Task: estimate the transition-state theory on optB88-vdW//r2SCAN+rVV10 result for the reaction [C2H3O2]* + Ru(PhEt)(Et-chd) → [C2H3O2]Ru(PhEt)* + Et-chd (Ru(PhEt)(Et-chd) = (1-ethyl-1,4-cyclohexadiene)(ethylbenzene)ruthenium) at a full inhibitor layer of acetic acid (bound by AcOH → C2H3O2* + ½ H2; 5.6 per nm²) on bare TiN(100) surface (in-plane cell area 1.78 nm², pressure of the gas 10 Pa) (remark: not checked against measurements; from a constrained structure, not a true saddle; its electronic state is in doubt; with estimated vibrations).
Answer: log10[k(250 °C)/s⁻¹] for the adsorbed precursor state reacting -35.1

Task: estimate the transition-state theory on rev-vdW-DF2//r2SCAN+rVV10 result for the reaction [C2H3O2]* + MoCl5 → Cl* + [C2H3O2]MoCl4* at a full inhibitor layer of acetic acid (bound by AcOH → C2H3O2* + ½ H2; 6.7 per nm²), less one molecule per cell, on bare copper(111) (in-plane cell area 1.48 nm², pressure of the gas 10 Pa) (remark: not checked against measurements; from a constrained structure, not a true saddle; the adsorbed precursor is ionized, so this holds only at about one per cell; the rate leaves out the wait in a deeper state, so may be far too fast; the top may be a constrained point on the way into the layer; with estimated vibrations).
Answer: log10[k(400 °C)/s⁻¹] for the adsorbed precursor state reacting 7.0

Q: What does transition-state theory on rev-vdW-DF2//r2SCAN+rVV10 give for the reaction Ru(C6H6)(chd·H)* + H2 → RuH(C6H6)* + chd·H2 on amorphous Si3N4 with 4.3 NH2 and 4.3 NH per nm², carrying the product of N-H* + Ru(C6H6)(chd) → N-Ru(C6H6)(chd·H)* (in-plane cell area 1.16 nm², pressure of the gas 10 Pa) (remark: not checked against measurements; a lower path may exist; a spin crossing wasn't calculated; its edge-sharing tetrahedra may be unusually reactive; one patch of a glass that a learned potential made; the precursor's own reaction is doubtful; the slab has a lower form; with estimated vibrations)?
A: The log10[k(250 °C)/s⁻¹] for the adsorbed precursor state reacting is 6.4.

Q: What does transition-state theory on HSE06-D3(BJ)//r2SCAN+rVV10 give for the reaction Ru(C6H6)(chd·H)* + H2 → RuH(C6H6)* + chd·H2 on amorphous SiO2 with 4.1 OH per nm², carrying the product of O-H* + Ru(C6H6)(chd) → O-Ru(C6H6)(chd·H)* (in-plane cell area 1.45 nm², pressure of the gas 10 Pa) (remark: not checked against measurements; a lower path may exist; one patch of a glass that a learned potential made; the precursor's own reaction is doubtful; the reference surface relaxed to a lower form; the slab has a lower form)?
A: The log10[k(250 °C)/s⁻¹] for the adsorbed precursor state reacting is 1.7.